Formula, Space group, Case, Method, Remark, Computed band gap [eV]
MnFeCo₂Ni₄, Pmm2, "ε = +2% along [100], all other strain components zero", r2SCAN meta-GGA, -, 0.00
AlGaPAs, Pmc2₁, 2 GPa, GW (G0W0@PBE), "doubtful: the k-points may have missed a band edge, or a crossing of bands", 1.79